Compound  Case  Method  Remark  Result
pristine (111) facet of Au  ordered monolayer of the phosphonic acid C6H2F5O3P (R-PO(OH)2 → RPO3H* + ½ H2, R = pentafluorophenyl), 2.75 × 10¹⁴ molecules/cm², 1 per cell  rev-vdW-DF2  without the herringbone reconstruction  mean number of bonds to the surface 2 per molecule; mean bond length from the molecule's O to the surface's Au 2.33 Å
bare Pt(111)  ordered monolayer of the phosphonic acid C6H7O3P (R-PO(OH)2 → RPO3H* + ½ H2, R = phenyl), 3.75 molecules per nm², 1 per cell  rev-vdW-DF2  -  mean number of bonds to the surface 2 per molecule; mean bond length from the molecule's O to the surface's Pt 2.16 Å
uncovered β-Ga2O3 (010) surface  ordered monolayer of the sulfonic acid C6H6O3S (R-SO3H → RSO3* + H*, R = phenyl, H* on a surface anion), 2.91 × 10¹⁴ molecules/cm², 2 per cell  rev-vdW-DF2  -  mean number of bonds to the surface 1.5 per molecule; mean bond length from the molecule's O to the surface's Ga 1.94 Å
pristine (111) facet of Rh  ordered monolayer of the thiol C6H6S (R-SH → RS* + ½ H2, R = phenyl), 4.02 × 10¹⁴ molecules/cm², 2 per cell  rev-vdW-DF2  a ring has leant over, and binds through its carbons  mean number of bonds to the surface 5 per molecule; mean bond length from the molecule's C to the surface's Rh 2.40 Å; mean bond length from the molecule's S to the surface's Rh 2.41 Å
unfunctionalized TiN(100)  ordered monolayer of the thiol C7H8S (R-SH → RS* + ½ H2, R = benzyl), 3.74 × 10¹⁴ molecules/cm², 1 per cell  rev-vdW-DF2  -  mean number of bonds to the surface 2 per molecule; mean bond length from the molecule's S to the surface's Ti 2.62 Å
unfunctionalized AlN(10-10)  ordered monolayer of the phosphonic acid C6H7O3P (R-PO(OH)2 → RPO3H* + H*, R = phenyl, H* on a surface anion), 2.59 × 10¹⁴ molecules/cm², 2 per cell  rev-vdW-DF2  protons moved, so the layer isn't quite the equation's product  mean number of bonds to the surface 2 per molecule; mean bond length from the molecule's O to the surface's Al 1.77 Å
unfunctionalized MgO(100)  ordered monolayer of the thiol C6H6S (R-SH → RS* + H*, R = phenyl, H* on a surface anion), 3.25 × 10¹⁴ molecules/cm², 2 per cell  rev-vdW-DF2  protons moved, so the layer isn't quite the equation's product  mean number of bonds to the surface 1 per molecule; mean bond length from the molecule's S to the surface's Mg 2.88 Å
β-Si3N4(0001) with OH at 6.0 × 10¹⁴ cm⁻² and NH at 6.0 × 10¹⁴ cm⁻²  ordered monolayer of the aminosilane C11H19NSi (O-H* + R-SiMe2(NMe2) → O-SiMe2R* + HNMe2, R = benzyl), 2 × 10¹⁴ molecules/cm², 1 per cell  rev-vdW-DF2  -  mean number of bonds to the surface 1 per molecule; bond length from the molecule's Si to the surface's O 1.68 Å
pristine (111) facet of Al  ordered monolayer of the carboxylic acid C7H6O2 (R-COOH → RCOO* + ½ H2, R = phenyl), 4.15 × 10¹⁴ molecules/cm², 2 per cell  rev-vdW-DF2  -  mean number of bonds to the surface 2 per molecule; mean bond length from the molecule's O to the surface's Al 1.90 Å